With r2SCAN+U, we obtain for LaCr3Ti4O12 (space group Im-3) a Re(ε) at 633 nm of 6.4 and an imaginary part of the dielectric function at 633 nm of 1.9.